Computed values

We ran PBE0-D4//rev-vdW-DF2 on solid Cu(C8H23Si3)(C11H20N2) (C8H23Si3 has SMILES CC[Si-]([Si](C)(C)C)[Si](C)(C)C, C11H20N2 has SMILES CC(C)(C)n1[c-][n+](C(C)(C)C)cc1) (molecular crystal in the P-1 structure, primitive cell of 2 formula units) (remark: the same calculation in rev-vdW-DF2 missed its lab check on differences between like compounds; melting and decomposition are ignored; this method overstates metal-organics' vapor pressures, on average over tenfold) and found that its decadic logarithm of the saturation pressure p_sat in Pa at 25 °C is -3.2, its decadic logarithm of the saturation pressure p_sat in Pa at 125 °C is 2.5, its decadic logarithm of the saturation pressure p_sat in Pa at 175 °C is 4.3, its decadic logarithm of the saturation pressure p_sat in Pa at 225 °C is 5.8 and its sublimation temperature at 1 Torr vapor pressure is 390 K. We ran r2SCAN-D4//rev-vdW-DF2 on solid-phase Os3(CO)9Se2 (molecular crystal in the P-1 structure, primitive cell of 2 formula units) (remark: the same calculation in rev-vdW-DF2 missed its lab check on differences between like compounds; melting and decomposition are ignored; this method overstates metal-organics' vapor pressures, on average over tenfold) and found that its decadic logarithm of the saturation pressure p_sat in Pa at 25 °C is -2.3, its decadic logarithm of the saturation pressure p_sat in Pa at 50 °C is -0.7, its decadic logarithm of the saturation pressure p_sat in Pa at 100 °C is 1.9, its decadic logarithm of the saturation pressure p_sat in Pa at 150 °C is 3.8 and its sublimation temperature at 1 Torr vapor pressure is 379 K. When solid Co(hfac)2(H2O)2 (molecular crystal in the C2/c structure, primitive cell of 2 formula units) is calculated with PBE0-D4//rev-vdW-DF2 (remark: the same calculation in rev-vdW-DF2 missed its lab check on differences between like compounds; melting and decomposition are ignored; this method overstates metal-organics' vapor pressures, on average over tenfold; the crystal has an imaginary mode; a very soft mode may overstate the entropy and pressure), the decadic logarithm of the saturation pressure p_sat in Pa at 25 °C is -6.1, the decadic logarithm of the saturation pressure p_sat in Pa at 125 °C is 0.7, the decadic logarithm of the saturation pressure p_sat in Pa at 175 °C is 2.9, the decadic logarithm of the saturation pressure p_sat in Pa at 225 °C is 4.7 and the sublimation temperature at 1 Torr vapor pressure is 429 K. We ran rev-vdW-DF2 on solid Ni(C10H20N3S2)2 (C10H20N3S2 has SMILES CCN(CC)C(=S)N=C([S-])N(CC)CC) (molecular crystal, space group P-1, 2 formula units per primitive cell) (remark: this method missed its lab check on differences between like compounds; melting and decomposition are ignored; this method overstates metal-organics' vapor pressures, on average over tenfold; a very soft mode may overstate the entropy and pressure; this functional's sublimation energies depend on the pseudopotentials) and found that its decadic logarithm of the saturation pressure p_sat in Pa at 275 °C is 0.4. We ran PBE0-D4//rev-vdW-DF2 on solid Cu2(C6H6F9O3P)4(O2CCF3)2 (C6H6F9O3P has SMILES FC(F)(F)COP(OCC(F)(F)F)OCC(F)(F)F) (molecular crystal, P21/c, Z = 2 (primitive cell), ordered model of the disordered structure) (remark: the same calculation in rev-vdW-DF2 missed its lab check on differences between like compounds; melting and decomposition are ignored; this method overstates metal-organics' vapor pressures, on average over tenfold; a very soft mode may overstate the entropy and pressure) and found that its decadic logarithm of the saturation pressure p_sat in Pa at 25 °C is -5.5, its decadic logarithm of the saturation pressure p_sat in Pa at 150 °C is 3.3, its decadic logarithm of the saturation pressure p_sat in Pa at 200 °C is 5.6, its decadic logarithm of the saturation pressure p_sat in Pa at 250 °C is 7.5 and its sublimation temperature at 1 Torr vapor pressure is 402 K.